DFT results

When a slab model of the monoclinic HfO₂ (010) surface (P21/c, free-standing, 6 cation layers) (1 O replaced by 2 Cl apiece on each surface per 26 Å² cell) is calculated with r²SCAN+rVV10 (remark: not checked against measurements), the specific surface energy (mean of both faces, relative to the crystal and free HCl and H2O at 0 K) is 1.38 J m-2, the total energy referenced to the monoclinic (P21/c) bulk crystal and isolated HCl and H₂O at T = 0 K is 377.4 meV per cation, the reaction energy ΔEr of the pristine film with HCl, releasing H₂O, per O replaced by 2 Cl (negative if favourable) is -0.689 eV, the magnitude of the vacuum-level step across the film is 0.02 eV and the ionisation energy change ΔIE from the bare film (bulk band-edge reference, two-face average) is 0.34 eV.